DFT results

HSE06 predicts that Al_Sn (next to 3 S and 3 Se) in TiSn2S4Se2 (P3m1) (x_Al = 12.5%) has a calculated widest gap near the Fermi level of 0.610 eV and a calculated gap between filled and empty levels of 0.000 eV. PBE gives a neutral Zr-on-Hf antisite in HfZrC2 (R-3m) (28-atom cell) a density of states within about 0.4 eV of the Fermi level of 0.153 states/eV per atom. PBE gives RuCuAl4 (P4/mmm) (remark: doubtful: it includes the strain energy of another functional's geometry) an energy of formation of -0.25 eV/atom. PBE+D3(BJ) gives ordered Cd0.5Zn0.5S (11-20) (R3m) (8.0 Å slab) an ionization energy of 6.05 eV. LDA predicts that BaSe2 (010) (C2/c) (12.0 Å slab) has an ionization energy of 4.10 eV. AM05 predicts that Si_Ga in ordered In0.5Ga0.5Se (P4/mmm) (x_Si = 12.5%) has a density of states within about 0.4 eV of the Fermi level of 0.368 states/eV per atom. RPBE predicts that Sn substituting for Sb in Al3As2Sb (P3m1) (1 in 4) (remark: doubtful: it includes the strain energy of another functional's geometry) has a substitution energy of 1.11 eV. PBEsol predicts that chalcopyrite CuGaSe2 (110) (7.9 Å slab) has an ionization energy of 5.18 eV.